First-principles data

orthorhombic IrCo2Al (Immm) (-1% uniaxial strain along [100]) was studied in PBEsol (remark: doubtful: the average over energy may be far from the value at the Fermi level itself, and can even change the other way), where its density of states within about 0.2 eV of the Fermi level equals 1.037 states/eV per atom. Within PBE, tetragonal LaCo2GeSi (I4mm) (-1.5% biaxial strain in the (110) plane) is found to have a density of states within about 0.2 eV of the Fermi level of 0.868 states/eV per atom, an energy relative to the unstrained cell of 5.514 meV/atom and a mean in-plane stress, positive in tension of -3.294 GPa.